Simulation summary

Formula; Symmetry; Functional; Shear modulus μ [GPa]; Elastic modulus (E) [GPa]; lab value
CaSO4; Pnma; r2SCAN+rVV10; 32; 81; CaSO4 (anhydrite, Cmcm): shear modulus = 34 GPa, Young's modulus = 87 GPa
ZnSc8Hf3Zr4N16; R-3m; r²SCAN; 169; 410; -